Within PBEsol, the AlPd2(100) surface (I4/mmm, No. 139) (13.2 Å film) is found to have a work function of 4.43 eV.
Within PBEsol, the Sn4CuCo(101) surface (P4/mmm, No. 123) (14.4 Å film) is found to have a work function of 4.28 eV.
A neutral sulfur antisite on the phosphorus site (S_P) in a sheet of AlPSiS (48-atom cell) was studied in vdW-DF-cx (remark: doubtful: the cell's symmetry or starting geometry may have kept it from a lower structure), where its work function equals 4.44 eV.
the ordered TiIn0.8Ga0.2(110) surface (P4/mmm, No. 123) (8.3 Å film) was studied in r²SCAN, where its work function equals 4.15 eV.
the Nb11Hf(010) surface (Cmmm, No. 65) (20.9 Å film) was studied in HSE06, where its work function equals 4.68 eV.
the SnCu2Te3(010) surface (Imm2, No. 44) (12.9 Å film) was studied in LDA, where its work function equals 4.75 eV.
the MoWNbTa(110) surface (P4mm, No. 99) (6.8 Å film) was studied in PBEsol, where its work function equals 4.76 eV.
Within LDA, a (101) thin film of In2Co (about 8 Å thick, with Ir for the outermost Co) is found to have a work function of 4.55 eV.
A 2D sheet of SnTaSSe3 (Pm, No. 6) (2 layers) was studied in rVV10 (remark: doubtful), where its work function equals 5.42 eV.
the In2Sc6N(111) surface (Fm-3m, No. 225) (5.1 Å film) was studied in HSE06, where its work function equals 4.08 eV.
Within HSE06, the Mo3Nb2Ti(010) surface (Cmm2, No. 35) (6.8 Å film) is found to have a work function of 4.73 eV.
the Ir6Sc2B(111) surface (Fm-3m, No. 225) (18.4 Å film) was studied in LDA, where its work function equals 5.42 eV.
the Al4Ru5Cr(110) surface (P4/mmm, No. 123) (6.3 Å film) was studied in r²SCAN (remark: doubtful), where its work function equals 4.78 eV.
the PtCaSi(010) surface (P21/c, No. 14) (5.7 Å film) was studied in PBEsol, where its work function equals 3.59 eV.
A (110) thin film of ZnBa2 (about 12 Å thick, with Ca for the outermost Ba) was studied in HSE06, where its work function equals 2.96 eV.
Within HSE06+D3(BJ), a sheet of Zr2NbTe6 (C2/m) (1 layer) is found to have a work function of 4.79 eV.
Within r²SCAN, the IrNb(100) surface (Pmma, No. 51) (20.5 Å film) is found to have a work function of 4.25 eV.
Within r2SCAN+rVV10, the (11-20) surface of ScSe (P-6m2) (16.3 Å film) is found to have a work function of 3.34 eV.
Within HSE12s, the NiCo3(100) surface (Pmmn, No. 59) (7.9 Å film) is found to have a work function of 4.55 eV.
A (001) thin film of Bi4Pt2Rh (about 12 Å thick (on the ordered crystal's own axes), with As for the outermost Bi) was studied in r²SCAN, where its work function equals 4.94 eV.
A 2D sheet of Ge18S18AsSe17 was studied in r²SCAN (remark: doubtful), where its work function equals 3.93 eV.
the ordered Ba0.5Sr0.5(10-10) surface (P-3m1, No. 164) (3.7 Å film) was studied in LDA, where its work function equals 2.47 eV.
Within r2SCAN+rVV10, the (111) surface of Ni6In2C (Fm-3m) (4.3 Å film) is found to have a work function of 4.98 eV.
Within r²SCAN, the Pd8Fe2Sb(100) surface (C2/m, No. 12) (13.3 Å film) is found to have a work function of 4.38 eV.